DFT results

crystal; space group; method; atomization energy per unit volume calculated with AFQMC [eV/Å³]
CaTiN2 (calcium titanium nitride); Pmmn, orthorhombic; derived from r2SCAN and from AFQMC on cohesion (with the RPA's size correction); 0.413
B5C2; P2_1/c, monoclinic; derived from r2SCAN and from AFQMC on cohesion (with the RPA's size correction); 0.930